DFT results

Formula, Space group, Case, Functional, Remark, Result
Sc3SnP2, P63/mmc, -, r²SCAN, -, volume 21 Å^3/atom
Hg3ZnS2Se2, P3m1, -, LAK, doubtful: so small a gap may close between the k-points, calculated E_g 0.1 eV
Al1 Fe1, "Pnma, no. 62", -, v2-sregTM, -, magnetic moment 1.0 μB/atom
Au1 Co1 Na2 O4, "Pm, no. 6", +2% (100) biaxial strain, r2SCANh, -, maximum spin magnetic moment on a single atom 1.764 Bohr magnetons